Calculated properties

Crystal  Case  Functional  Remark  Log10 of the forward rate constant in s⁻¹ (200 °C)  Log10 of the forward rate constant in s⁻¹ (300 °C)  Log10 of the forward rate constant in s⁻¹ (400 °C)  Log10 of the backward rate constant in s⁻¹ (300 °C, per site at unit coverages)
reaction Al(N(CH3)2)(iPr-amd)* → Al(N(CH3)2)* + iPr-amd* on Al/Ni-terminated NiAl(110)  iPr-amd: N,N'-diisopropylacetamidinate  harmonic transition-state theory on r2SCAN+rVV10//rev-vdW-DF2  the same calculation in rev-vdW-DF2 missed its lab check on barriers; the saddle has no imaginary mode on a rigid slab; DFT didn't follow the whole path  -2.2  0.6  2.6  7.8